rev-vdW-DF2 gives SiHI2(ads) on (Ni,Si)-terminated NiSi(111) with Cl preadsorbed at 6.9 nm⁻² (supercell area of 1.16 nm²) a shortest bond from adsorbate Si to surface Si of 2.38 Å, a shortest bond from adsorbate Si to surface Ni of 2.44 Å, a shortest bond from adsorbate H to surface Ni of 1.63 Å, a I-Si bond length within the adsorbate of 2.46 Å and a Si-H bond length within the adsorbate of 1.62 Å.
rev-vdW-DF2 predicts that SiH3SiH2SiH2 adsorbed on a silicon-terminated Mo3Si(110) slab precovered with 5.9 iodine atoms per nm² (supercell area of 1.35 nm²) has a shortest bond from adsorbate Si to surface Si of 2.35 Å, a shortest bond from adsorbate Si to surface Mo of 2.81 Å, a shortest bond from adsorbate H to surface Mo of 1.90 Å, a longest Si-H bond length within the adsorbate of 1.61 Å and a longest Si-Si bond length within the adsorbate of 2.36 Å.